{"formula": "BiAlO3", "sg": "P63/mmc", "xc": "DFT-PBE", "calculated density [g/cc]": 7.163, "mean nearest-neighbour (NN) spacing [Å]": 1.981, "a-axis length [Å]": 3.536, "lattice constant c [Å]": 12.15, "⟨dNN⟩ (Bi site, 6-fold coordination) [Å]": 2.373, "expt.": "BiAlO3 (perovskite, R3c): density = 8.201 g/cm³ (from unit-cell volume)"}
{"formula": "Al₆Se₅S", "case": "two-dimensional (2D) nanosheet", "xc": "GLLB-SC", "remark": "doubtful", "direction-averaged hole mass mh (harmonic mean) [m_0]": 3.161}
{"formula": "TiSiC₂", "sg": "No. 156", "case": "ordered P3m1 structure with 38% unlike-atom pairs", "xc": "revPBE", "direction-averaged hole mass mh (harmonic mean) [m_0]": 0.645}
{"formula": "In₂YKP₂", "sg": "No. 25", "case": "under an applied pressure of 3 GPa", "xc": "DFT-PBE", "a-axis length [Å]": 3.845, "unit-cell parameter b [Å]": 4.012, "lattice constant c [Å]": 9.829, "calculated density [g/cc]": 4.595, "mean nearest-neighbour (NN) spacing [Å]": 2.729, "avg. 1NN shell distance (P site) [Å]": 2.947}